Simulation summary

## Sc2InGaO6 [P-6m2]
r²SCAN results
calculated min. direct gap: 3.186 eV